Simulation summary

Formula	Symmetry	Case	Method	net μ_spin per cell [Bohr magnetons]	Maximum atom-resolved spin moment [Bohr magnetons]
GeH2S	Cm	neutral H-site vacancy (site 1 of 2), simulation box of 36 atoms	r²SCAN+rVV10	1	0.242